First-principles data

## SiH3(NMe2) adsorbed on Ru(0001), with a full layer of H in fcc hollows, molecular adsorbate, areal density 0.99 nm⁻²
r²SCAN+rVV10 results
deformation energy of the surface: 1.80 eV
deformation energy of the adsorbate: 1.76 eV
interaction energy of the deformed adsorbate and surface: -4.24 eV
nonlocal dispersion term of the adsorption energy: -0.57 eV

## pristine (010) facet of Pnma NiSi (smallest lattice constant b), N atom (bonded to 3 H, and to Si of the surface) of intact adsorbed NH3, θ = 0.89 nm⁻²
RPBE ΔSCF on r²SCAN+rVV10 geometries results
remark: not checked against measurements; the thin slab distorts; the surface is metastable, as it has a lower form
core-level N 1s binding-energy shift (relative to N bonded to 3 H in gaseous NH3, after adding the adsorbate-free surface's work function): 0.15 eV

## F_O defect in a-Ga-Zn-O (Ga/Zn = 1/1), O site with Ga–O = 1.89 Å and Zn–O = 1.94, 1.97, 2.05 Å before defect formation
HSE06 (relaxed in HSE06) results
remark: a learned potential made the glass; not checked against measurements; one site in one model; includes a lasting rearrangement of the glass
reaction energy of filling the O vacancy (negative if favourable) (from ½F2, charge 0 when empty and +1 when filled, Fermi level at the conduction band minimum): -3.53 eV
reaction energy of filling the O vacancy (negative if favourable) (from ½F2, charge +2 when empty and +1 when filled, Fermi level at the conduction band minimum): -5.44 eV

## glassy InGaZnO$_{4}$, O atom (neighbours Zn at 1.87 Å (which has 4 O), Zn at 1.90 Å (3 O), In at 2.04 Å (6 O); 3.32 Å from the defect) at an O vacancy (charge +1; the missing O was bonded to 2 In and 2 Zn; nearest metals Zn at 1.9 Å, In at 2.1 Å, In at 2.4 Å, Ga at 3.0 Å and Zn at 3.4 Å)
HSE06 on r²SCAN geometries results
remark: a learned potential made the glass; it may ionize in a larger cell; this form is never the stable one in HSE06
net s spin on the atom (in its PAW sphere): 0.006 electrons
net p spin on the atom (in its PAW sphere): 0.038 electrons

## RuAl in Pm-3m, Al vacancy
r²SCAN + defect scattering theory results
remark: not checked against measurements; it's magnetic in only some functionals
residual resistivity in the dilute limit: 9.04 μΩ cm per at.%

## Cr(111)/Pca2_1-Hf$_{0.5}$Zr$_{0.5}$O$_{2}$(111)/Cr(111) junction in short circuit, 6 cation planes thick, ordered alloy, bcc Cr strained to fit the film, abrupt single-domain model, polarization counted from cubic fluorite, planes counted from the interface that the polarization points away from
r²SCAN+rVV10 results
remark: not checked against measurements; the electrode is strained by up to 6.0%
mean cation Bader charge in cation plane 1: 2.53 e
mean cation Bader charge in cation plane 2: 2.67 e
mean cation Bader charge in cation plane 3: 2.67 e
mean cation Bader charge in cation plane 4: 2.67 e
mean cation Bader charge in cation plane 5: 2.67 e
mean cation Bader charge in cation plane 6: 2.43 e

## NH$_{2}$/NH-terminated amorphous Si$_{3}$N$_{4}$ (4.3 NH$_{2}$/nm², 4.3 NH/nm²), reaction Ru(dmbd)(CO)3 → Ru(dmbd)(CO)2* + CO (Ru(dmbd)(CO)3 = tricarbonyl(2,3-dimethylbutadiene)ruthenium) at a full inhibitor layer of acetic acid (bound by AcOH + NH2* → C2H3O2* + NH3; 4.3 per nm²), less one molecule per cell,, supercell area 1.16 nm², p$_{gas}$ = 10 Pa
transition-state theory on HSE06-D3(BJ)//r²SCAN+rVV10 results
remark: not checked against measurements; an unconfirmed saddle; its edge-sharing tetrahedra may be unusually reactive; one patch of a glass that a learned potential made; the separated products may be too high; the slab has a lower form; with estimated vibrations
log10 of the net rate per site in s⁻¹, ignoring competing reactions (150 °C): -17.3
log10 of the net rate per site in s⁻¹, ignoring competing reactions (250 °C): -14.1
log10 of the net rate per site in s⁻¹, ignoring competing reactions (350 °C): -11.9

## Si-N bond breaking by H2O (aqueous, Si3N4 cluster model Si(NH$_{2}$)$_{3}$-NHSiH$_{3}$), 3 additional explicit water molecules, pure water, associative mechanism
PBE0-D3(BJ)/SMD//B3LYP-D4 results
remark: this method missed its lab check; ωB97M-V's Si-N barriers are far below those from measured etch rates
Gibbs energy barrier at 25 °C (largest rise from the reactants or any minimum reached first): 71.1 kJ/mol
log10 of the Eyring rate per bond in s⁻¹ (25 °C, in pure water): 0.3